| crystal | symmetry | system | functional | result |
|---|---|---|---|---|
| Ba4Cu2FMgO5ScTe2 | No. 129 | - | HSE06+D3 | net magnetization 0.00 μ_B/atom |
| Be2O8Te3 | No. 15 | - | r²SCAN, of the electrons alone, at long wavelengths | optical anisotropy Δn 0.245; refraction index 1.886 |
| As2B9KP8 | No. 21 | - | hybrid DFT (HSE06) | calculated energy gap 1.21 eV |
| (11-20)-oriented Co2CuHfInSn2Ta2 surface | No. 156 | without spin polarization | DFT (r2SCAN) | vacuum work function 4.35 eV |
| Ca8AuTa15O48 (calcium gold tantalum oxide) | No. 1 | - | r²SCANh | calculated energy gap 2.93 eV |
| Zn11Fe6Sn6O32 (zinc iron tin oxide) | No. 155 | - | r²SCAN+U | formation energy per atom -1.77 eV per atom |
| Sr2Nb4O7 (strontium niobium oxide) | No. 139 | - | DFT (r2SCAN) | surface energy for the energetically favored orientation and termination 0.94 J m⁻² |
| AsCGeMo2 | No. 156 | - | DFT (r2SCAN) | formation energy per atom 0.04 eV per atom |